Simulation summary

B on C's site next to O on C's site in C (space group Fd-3m) (charge +1, atom: O with 3 C at 1.63 Å and 1 B at 1.69 Å, part of the defect) was studied in r2SCAN ΔSCF (remark: such values missed their lab check), where its initial-state O 1s binding-energy shift with respect to the O interstitial with charge 0 equals 5.73 eV.
Within HSE06 ΔSCF on r2SCAN geometries, an O atom (neighbours Ga at 1.85 Å (which has 4 O), Ga at 1.91 Å (5 O), Ga at 2.05 Å (5 O); 2.34 Å from the defect) at an O vacancy (charge +2; the missing O was bonded to 1 In and 2 Ga; nearest metals Ga at 2.1 Å, Ga at 2.3 Å, Ga at 2.5 Å, In at 2.9 Å and Ga at 2.9 Å) in amorphous oxide with a metal composition of In:Ga:Zn = 1:4:1 (remark: not checked against measurements; a learned potential made the glass; without the cell's charged background, about 0.2 eV higher per unit of positive charge) is found to have a ΔBE(O 1s) relative to the O mean in the defect-free film of 0.56 eV.
Within RPBE//rev-vdW-DF2, TaNI* dissociation into TaI* and N* on the N-terminated ε-TaN(101̄1) surface (remark: this method puts whole depositions too far uphill) is found to have a reaction energy relative to isolated adsorbed species, without coadsorbate interactions of 0.86 eV.
Within r2SCAN meta-GGA, a B–O defect pair (B_Si–Oᵢ) in diamond cubic Si (space group Fd3̄m) (charge -1, C1 but nearly Cs symmetry, local vibrational mode: the 5th highest of 5) is found to have a harmonic vibrational frequency shift on substituting ¹⁰B for the defect's ¹¹B of 23.1 cm^-1.
Within optB88-vdW//rev-vdW-DF2, the elementary step cyclo[C(CCH₂)CCHCHCH]* → cyclo[C(CCH)CCHCHCH]* + H* on the Al/Ni-terminated NiAl(110) surface (remark: not checked against measurements) is found to have a reaction energy relative to isolated adsorbed species, without coadsorbate interactions of 0.37 eV.
Within PBEsol + Boltzmann transport with a constant relaxation time, CaPd2Ge2 (space group I4/mmm) (r2SCAN structure) (remark: the same calculation in r2SCAN missed its lab check on Hall coefficients for a constant mean free path) is found to have a normal Hall coefficient at 295 K (low field along a, negative for n-type conduction) of 1.68 ×10⁻¹⁰ m³/C, an initial slope dρ_H/dB of the ordinary Hall resistivity at 295 K for B ∥ c (negative if electron-like) of 0.357 ×10⁻¹⁰ m³/C and an orientationally averaged weak-field ordinary Hall coefficient at 295 K of 1.24 ×10⁻¹⁰ m³/C.
Within r2SCAN-D4//ωB97X-D3(BJ), the gas-phase dissociative electron attachment e⁻ + SiF3(StBu) → SiF2(StBu) + F⁻ (remark: not checked against measurements) is found to have a thermodynamic threshold energy at 0 K of 3.42 eV.
the vapor-phase ligand metathesis of BCl₃ with SiH₂I₂ giving BCl₂I and SiH₂ClI was studied in PBE0-D3(BJ)//ωB97X-D3(BJ) (remark: not checked against measurements), where its heat of reaction ΔH at 298 K equals 16.6 kJ/mol.
A Zn atom (bonded to 4 O at 1.84 to 2.03 Å) in amorphous InGaZnO4 of low density (5.53 g/cm³) (defect-free, quenched sample 7) was studied in LAK on r2SCAN geometries (remark: such values missed their lab check; a learned potential made the glass), where its C_Q(⁶⁷Zn) equals -30.4 MHz.
Within r2SCAN + T-matrix and Boltzmann transport, a B dopant on a Mg site in rock-salt MgO (q = -1, B relaxed off-site, no electron–phonon scattering, defect density 1e20 cm⁻³) (remark: this method missed its lab check on dopants that give free carriers; the defect's scattering is probably a little low) is found to have a phonon heat conductivity at a temperature of 200 K of 51.1 W/(m·K), a phonon heat conductivity at a temperature of 400 K of 28.4 W/(m·K) and a phonon heat conductivity at a temperature of 600 K of 19.4 W/(m·K).
Within r2SCAN meta-GGA, Cl_O in a-Ga₂O₃ (charge +1, as a chloride ion, with Cl bonded to Ga at 2.31 Å, Ga at 2.34 Å, Ga at 2.51 Å) (remark: a learned potential made the glass) is found to have a highest harmonic vibrational frequency of the defect atoms (host fixed) of 346 cm^-1 and a Bader charge of that Cl of -0.64 e.
One H2 molecule in phosphosilicate glass with one P to eight Si (modelled as Si32P4O74) (at one cell's bottleneck, in a ring of 9 Si, 2 P and 11 O atoms, centred 1.42 Å from the nearest atom of the undisturbed glass, closest contact H to O 1.98 Å) was studied in PBE0-D3(BJ) on r2SCAN+rVV10 geometries (remark: not checked against measurements; the glass is a bond-switching model), where its permeation activation energy EP (maximum along the most favorable pathway through the glass, measured from the free gas) equals 0.50 eV and its migration energy Em (deepest site to the peak of the lowest-barrier path across the glass) equals 0.65 eV.